{"formula": "one In atom on freestanding graphene with a single C vacancy surrounded by 3 substitutional N atoms in place of its rim atoms", "xc": "HSE06+rVV10 on r2SCAN+rVV10 geometries", "remark": "the same calculation in r2SCAN+rVV10 missed its lab check", "E_ads at the most favorable site, referenced to the isolated atom, positive for binding [eV]": 3.94, "saddle-point energy for permeation relative to the free atom [eV]": 1.35, "energy relative to an adatom on the pristine sheet at its deepest site [eV]": -3.00, "energy at the top of the pass-through path measured from the adatom state on the pristine monolayer [eV]": 2.29}
{"formula": "one Mg atom on free-standing pristine monolayer 1T-PtSe2", "xc": "r2SCAN+rVV10", "remark": "not checked against measurements; may not be converged", "permeation barrier across the sheet, referenced to the lowest-energy site [eV]": 1.90}